DFT results

r2SCAN+rVV10 gives Na3GdI2Br4 [C2] a paramagnetic Curie temperature θp of -0.19 K.
r2SCAN gives Cu2Cr3SbS8 [R-3m] a density of electronic states at εF of 0.025 per eV per atom.
r2SCAN shifted to the HSE06 gap+SOC gives defect chalcopyrite zinc indium telluride a calculated absorption edge offset above Eg of 0.00 eV, an E_onset (direct absorption, α = 10/μm) of 2.35 eV, a direct absorption coefficient at 589 nm of 5.1 per μm and a limiting efficiency of a 0.5-micrometre-thick solar cell based on the direct absorption spectrum of 28.0 %.
r2SCAN+rVV10 predicts that monoclinic C8H14MgN4O8 [P21/c] has a hole effective mass at 3° from the a* axis of 18 m0 and an effective mass of holes in the b direction of 23 m0.
r2SCAN gives orthorhombic CsPaOsO6 [Imma] a magnitude of the Os spin magnetic moment with spin-orbit coupling of 0.49 Bohr magnetons.
r2SCAN+rVV10 predicts that orthorhombic Al(SeH)Se [Pma2] has a mean atomic volume of 21.6 A^3/atom.
r2SCAN+rVV10 gives rhombohedral CaLaPTe [R3m] a splitting of the top two valence bands of 0.00 eV.
r2SCAN predicts that ScTiSnN [P-3m1] has a ΔHf of -1.27 eV per atom.